* Ca2RuH6 (Fm-3m, No. 225): r²SCAN+rVV10 density 3.40 g/cm³, energy above competing phases -257 meV/atom, cohesive energy 3.52 eV/atom; vs measured: density = 3.32 g/cm³ (fluorite-type metal lattice)